Simulation summary

Within GW (G0W0 from r2SCAN), ordered In0.75Ga0.25Se (space group R3m, rhombohedral) (ε_biax = +2% in the (0001) plane, all other strains zero) is found to have a theoretical band gap of 1.02 eV. Sb3N5 (space group C2/c) was studied in revPBE0, where its theoretical band gap equals 1.84 eV.